First-principles data

* trigonal TiNb₂RuN₄ (P-3m1), using the TiMo₂RuN₄ cell parameters: r²SCAN density of states within about 0.2 eV of the Fermi energy 0.558 states/eV per atom